With OFR2, we obtain for rutile NbO2 (pressurized to 2.5 GPa) an electronic density of states near the Fermi level (within about 0.2 eV) of 0.481 states/eV per atom.